clean C54-TiSi₂(001), N atom (bonded to 3 C, and to Ti of the surface) of intact adsorbed NMe3, coverage 0.64 per nm² | r2SCAN on r2SCAN+rVV10 geometries (remark: the thin slab distorts; the surface is metastable, as it has a lower form) | Bader charge on N in the ground state: -1.16 e | Bader charge of N with the core hole (hole charge included): -1.14 e | Bader electrons gained by the adsorbate upon core-hole creation (overestimates the charge transfer): 0.27
polar dissociation of an isolated TeCl(NH₂) molecule to TeCl⁺ and NH₂⁻ by electron impact | PBE0-D3(BJ)//ωB97X-D3(BJ) (remark: not checked against measurements) | thermochemical onset at 0 K: 10.62 eV
Cu (111), bare, bis(ethylcyclopentadienyl)ruthenium adsorbed on a full inhibitor layer of 1-hexyne (bound by BuCCH → C6H9* + ½ H2; 6.1 per nm²), 1.48 nm² cell | rev-vdW-DF2//r2SCAN+rVV10 (remark: not checked against measurements) | E_ads of the molecule (negative = bound): -0.36 eV
a free-standing (001) film of 2 cation layers cut from tetragonal (P42/nmc) ZrO2, indexed on a 3.6 × 3.6 × 5.2 Å cell, with 2 × (O replaced by 2 F) on each face per 26 Å² cell | r2SCAN on r2SCAN+rVV10 geometries (remark: not checked against measurements) | relative energy of the parent bulk polymorph, referenced to bulk monoclinic P21/c: 79.8 meV per cation
α-cristobalite SiO₂(101) with 4.9 single Si-OH groups per nm², reaction O-H* + O-BCl2* → (O)2BCl* + HCl (later ligand exchange; following O-H* + BCl3 → O-BCl2* + HCl; the grafted B is bonded to one O of the surface), 1.63 nm² cell | transition-state theory on ωB97M-V//r2SCAN+rVV10 with a CCSD(T) cluster correction (remark: r2SCAN+rVV10 missed its lab check on barriers) | base-10 logarithm of the barrier-crossing rate constant in s⁻¹ at 100 °C: -0.8 | base-10 logarithm of the barrier-crossing rate constant in s⁻¹ at 200 °C: 1.6 | base-10 logarithm of the barrier-crossing rate constant in s⁻¹ at 300 °C: 3.2 | base-10 logarithm of the barrier-crossing rate constant in s⁻¹ at 400 °C: 4.2
4H-silicon carbide, Cr-on-Si substitution, 4H polytype, charge -2, spin 2, on the quasi-cubic site of Si, about C3v symmetry, nucleus: C with 4 Si at 1.86 to 1.90 Å, 4.78 Å from the atom with the most spin, mean of 6 alike | PBEsol on HSE06 geometries | ¹³C isotropic hyperfine parameter a_iso: 4.91 MHz | axial component b of the carbon-13 hyperfine tensor (A∥ = a + 2b): 0.39 MHz | Voronoi spin population of the atom: 0.013 electrons
•N=Si2 center near the Si₃N₄ interface with polar GaN surfaces, 3.3 Å into the amorphous Si3N4 from interface 2, the N face, (000-1), of GaN against Si3N4, total charge 0, reaction: N-H → bare N + H on a nearby anion | r2SCAN + transition-state theory with a kT/h prefactor (remark: one path at one site in one model; the reactants have a lower arrangement; not checked against measurements) | log10(k_forward [s⁻¹]), ZPE included, at 125 °C: -7.1 | log10(k_forward [s⁻¹]), ZPE included, at 400 °C: 1.3
bare Au(111), ordered monolayer of the phosphonic acid C18H39O3P (R-PO(OH)2 → RPO3H* + ½ H2, R = octadecyl), 3.43 molecules per nm², 1 per cell | rev-vdW-DF2 (remark: this kind of calculation missed its lab check; without the herringbone reconstruction) | film thickness from the topmost atom of the uncoated substrate to the topmost atom of the monolayer, ignoring hydrogen: 17.2 angstrom
tetragonal germanium oxide, interstitial H, charge +1, Cs symmetry | PBEsol at r2SCAN's lattice | H-O bond distance at the defect site: 1.016 angstrom | d(H···O) from the defect H to the closest acceptor it faces: 1.824 angstrom
migration of atomic sulfur into the Al-terminated (001) face of θ-phase CuAl₂, 1.4 S atoms/nm², from its most stable site on the surface to that 2.15 to 5 Å deep | BEEF-vdW on rescaled rev-vdW-DF2 geometries (remark: not checked against measurements) | overall activation energy (no ZPE): 3.67 eV
GaF₃(011̄2) at its fivefold site, ligand transfer F* + Si(CH3)4 → CH3* + SiF(CH3)3, which hands CH3 to a top Ga atom (originally bonded to 5 F), 2.01 nm² cell | ωB97M-V//r2SCAN+rVV10 (remark: r2SCAN+rVV10 missed its lab check on barriers) | E(TS) − E(adsorbed state): 0.63 eV | saddle-point energy relative to the separated reactants: -0.36 eV | Ea,rev (from the adsorbed products): 1.27 eV | overall barrier height with desorption, max(Ej − Ei) for state j after state i: 1.51 eV
amorphous In-Ga-Zn oxide (In:Ga:Zn = 3:1:2), O atom (bonded to 2 In, 1 Ga and 1 Zn at 1.90 to 2.31 Å), defect-free, quenched sample 5 | LAK on r2SCAN geometries (remark: such values missed their lab check; a learned potential made the glass) | ¹⁷O quadrupolar coupling constant C_Q: -3.10 MHz